Computed values

| Compound | System | Method | Remark | G(top) − G(bottom) at 25 °C for the two points that set the ωB97M-V barrier [kJ/mol] |
|---|---|---|---|---|
| OH⁻-induced Si–O scission of Si(NHSiH₃)₂(OH)-OSiH₃ (SiON cluster model) in water | 3 further explicit waters, etchant at 1 mol/L, associative path | B3LYP-D4/C-PCM | this method missed its lab check | 52.1 |
| Sn–O bond cleavage in Sn(CH₃)(OH)₂-OSn(OH)₂CH₃ (tin-oxo photoresist cluster model) by HCl in aqueous solution | 3 further explicit waters, etchant at 1 mol/L, its parts already together, a path on which the metal first binds the new group | B3LYP-D4/C-PCM | this method missed its lab check; the metal has fewer neighbors than in many solids, so may react far more easily than its film; the metal may hold too few waters; ωB97M-V's barriers on metals are below measured ones; forms with a further bridge, which can be much lower, were left out | 23.6 |
| Si–Ge scission by HF₂⁻(aq) in SiGe underneath its native oxide (cluster model: Si(OSiH₃)(GeH₃)₂-GeH₃) | 3 further explicit waters, etchant at 1 mol/L, associative path | B3LYP-D4/C-PCM | this method missed its lab check; rough, as its top isn't a saddle; ωB97M-V's barriers for Ge and SiGe are far above those from measured etch rates | 85.3 |
| HO₂⁻ oxidation of the germanium–hydrogen bond of GeH(GeH₃)₂-H, a cluster representing germanium, in aqueous medium | 4 further explicit waters, etchant at 1 mol/L, one-step oxidation | B3LYP-D4/C-PCM | this method missed its lab check; B3LYP-D4 and ωB97M-V disagree, so the saddle may be misplaced; ωB97M-V's barriers for Ge and SiGe are far above those from measured etch rates | 98.5 |
| reaction in water in which ethaneperoxoic acid oxidizes the germanium cluster model GeH(GeH₃)F-H at its Ge–H bond | 3 further explicit waters, etchant at 1 mol/L, multistep oxidation | B3LYP-D4/C-PCM | this method missed its lab check; B3LYP-D4 and ωB97M-V disagree, so the saddle may be misplaced; ωB97M-V's barriers for Ge and SiGe are far above those from measured etch rates | 91.2 |
| the aqueous cleavage of the Ti-N bond of Ti(OH)3-NH2 (a cluster model of the oxidised surface of a nitride of Ti) by HF with H3O⁺ | 3 further explicit waters, etchant at 1 mol/L, its parts already together, a path on which the metal first binds the new group | B3LYP-D4/C-PCM | this method missed its lab check; the metal has fewer neighbors than in many solids, so may react far more easily than its film; the metal may hold too few waters; ωB97M-V's barriers on metals are below measured ones | 41.1 |
| cleavage of the Ge–O bond by HCl in water for the GeF₃-OGe(OH)₃ cluster model of GeO₂ | 3 further explicit waters, etchant at 1 mol/L, its parts already together, associative path | B3LYP-D4/C-PCM | this method missed its lab check | 20.7 |
| ClO⁻-mediated Ge–Ge bond oxidation of the Ge model cluster Ge(GeH₃)(OH)₂–GeH₃ in water | 3 further explicit waters, etchant at 1 mol/L, multistep oxidation | B3LYP-D4/C-PCM | this method missed its lab check; ωB97M-V's barriers for Ge and SiGe are far above those from measured etch rates | 64.0 |
| aqueous cleavage of the Si-N bond of Si(SiH3)(NH2)2-NHSiH3 (a cluster model of silicon-rich nitride) by water (helped by H3PO4) | 3 further explicit waters, etchant at 1 mol/L, associative path | B3LYP-D4/C-PCM | this method missed its lab check; probably overstates the barrier, as another protonated group would leave first; ωB97M-V's Si-N barriers are far below those from measured etch rates | 38.8 |
| aqueous cleavage of the Si-Si bond of SiF-Si under the dimer of a nine-atom cage cut from Si(100) and capped with H (a cluster model of silicon) by HF | 3 further explicit waters, etchant at 1 mol/L, associative path | B3LYP-D4/C-PCM | this method missed its lab check | 104.3 |
| the aqueous cleavage of the Ge-Cl bond of Ge(OH)3-Cl by OH⁻ | 3 further explicit waters, etchant at 1 mol/L, associative path | B3LYP-D4/C-PCM | this method missed its lab check | 49.3 |
| aqueous wet-etch step in which water, with help from NH₃, breaks the Si-C bond of the low-k OSG model Si(OH)₃-CH₃ | 3 further explicit waters, etchant at 1 mol/L, associative path | B3LYP-D4/C-PCM | this method missed its lab check | 177.6 |
| cleavage of the Si–N bond of the silicon nitride cluster model SiF₃-NH₂ by H₃PO₄ in aqueous solution | 3 further explicit waters, etchant at 1 mol/L, associative path | B3LYP-D4/C-PCM | this method missed its lab check; another path, with a much lower barrier, may be taken instead; ωB97M-V's Si-N barriers are far below those from measured etch rates | 70.7 |
| the aqueous cleavage of the Si-N bond of Si(NH2)2F-NHSiH3 (a cluster model of silicon nitride) by HF | 4 further explicit waters, etchant at 1 mol/L, associative path | B3LYP-D4/C-PCM | this method missed its lab check; probably overstates the barrier, as another protonated group would leave first; ωB97M-V's Si-N barriers are far below those from measured etch rates | 57.2 |
| aqueous cleavage of the Si-O bond of Si(OH)-O at a bridgehead of the cage Si(OSiH2O)3SiH (a cluster model of SiO2) by HF | 3 further explicit waters, etchant at 1 mol/L, associative path | B3LYP-D4/C-PCM | this method missed its lab check | 62.2 |
| water-induced Ge–Ge bond scission in the GeF₃-GeH₃ cluster model of germanium in aqueous solution | 3 further explicit waters, in pure water, associative path | B3LYP-D4/C-PCM | this method missed its lab check; ωB97M-V's barriers for Ge and SiGe are far above those from measured etch rates | 213.8 |